Task: estimate the DD-PBE0 on r2SCAN geometries result for an additional iridium atom in an a-C:H matrix with 36 atomic percent hydrogen (E_F halfway between the valence and conduction band edges) (remark: not checked against measurements; the glass is a bond-switching model; charge or spin leaves the guest in some cells).
Answer: most stable charge state 0.00 e

Q: What does DD-PBE0 on r2SCAN geometries give for an excess La atom in non-crystalline Na2Si2O5 (E_F halfway between the valence and conduction band edges) (remark: not checked against measurements; a learned potential made the glass)?
A: The most stable charge state is 3 e.

Task: estimate the PBEsol on r2SCAN geometries result for an excess La atom in non-crystalline Zn2SiO4 (E_F halfway between the valence and conduction band edges) (remark: not checked against measurements; a learned potential made the glass).
Answer: most stable charge state 3 e

Q: What does HSE06 on r2SCAN geometries give for zinc interstitial at the P-core Lomer edge dislocation in GaP (space group No. 216) (Burgers vector 1/2⟨110⟩, line along ⟨110⟩, glide plane (001), core structure: 5/7 ring, one defect per 15.4 Å of line) (remark: not checked against measurements; the crystal between the cell's cores is strongly sheared)?
A: The most stable charge state at the dislocation core with the Fermi level at mid-gap is 0.00 e, the equilibrium charge state q in the bulk for E_F = E_VBM + E_g/2 is 2 e, the +2/0 charge-state transition energy at the dislocation core, referenced to the bulk valence band edge is 0.42 eV, the 0/-2 charge-state transition energy at the dislocation core, referenced to the bulk valence band edge is 1.17 eV and the (+2/0) transition level above the bulk valence band maximum for the defect in bulk material is 1.26 eV.

Q: What does HSE06 on r2SCAN geometries give for helium interstitial at the Si-core Lomer edge dislocation in SiC (space group No. 216) (Burgers vector 1/2⟨110⟩, line along ⟨110⟩, glide plane (001), core structure: 5/7 ring, one defect per 12.3 Å of line) (remark: not checked against measurements; the crystal between the cell's cores is strongly sheared)?
A: The most stable charge state at the dislocation core with the Fermi level at mid-gap is 0.00 e and the equilibrium charge state q in the bulk for E_F = E_VBM + E_g/2 is 0.00 e.

Q: What does r2SCAN+rVV10 on r2SCAN geometries give for an added germanium atom in amorphous SiOₓ at x = 1.5 (E_F halfway between the valence and conduction band edges) (remark: not checked against measurements; the glass is a bond-switching model; no lower charge was tried)?
A: The most stable charge state is 0.00 e.

Task: estimate the DD-PBE0 on r2SCAN geometries result for an interstitial Ni atom in a-SiC:H with 42% H (E_F halfway between the valence and conduction band edges) (remark: not checked against measurements; the glass is a bond-switching model).
Answer: most stable charge state 0.00 e

Task: estimate the HSE06 on r2SCAN geometries result for an extra germanium atom in H-free silicon oxycarbide glass containing 9% C (E_F halfway between the valence and conduction band edges) (remark: not checked against measurements; the glass is a bond-switching model; no lower charge was tried).
Answer: most stable charge state 0.00 e

Task: estimate the PBEsol on r2SCAN geometries result for one Ag interstitial in carbon-doped oxide (SiCOH) with one in four bridges being CH2 (E_F halfway between the valence and conduction band edges) (remark: not checked against measurements; the glass is a bond-switching model).
Answer: most stable charge state 1 e

Task: estimate the PBEsol on r2SCAN geometries result for an extra Au atom in amorphous InGaZnO4 (Fermi level at mid-gap) (remark: not checked against measurements; a learned potential made the glass).
Answer: most stable charge state 1 e

Task: estimate the HSE06 on r2SCAN geometries result for interstitial ruthenium atom at a 30° Shockley partial dislocation in Si (space group No. 227) (Burgers vector 1/6⟨112⟩, line along ⟨110⟩, glide plane (111), core structure: glide set, with its core atoms paired along the line, one defect per 15.4 Å of line) (remark: not checked against measurements).
Answer: most stable charge state at the dislocation core with the Fermi level at mid-gap 0.00 e, equilibrium charge state q in the bulk for E_F = E_VBM + E_g/2 0.00 e, 0/-1 charge-state transition energy at the dislocation core, referenced to the bulk valence band edge 0.86 eV, (+1/0) transition level above the bulk valence band maximum for the defect in bulk material 0.12 eV and (0/-1) transition level above the bulk valence band maximum for the defect in bulk material 1.14 eV

Task: estimate the r2SCAN result for an excess Co atom in non-crystalline Sc2O3 (E_F halfway between the valence and conduction band edges) (remark: not checked against measurements; a learned potential made the glass).
Answer: most stable charge state 2 e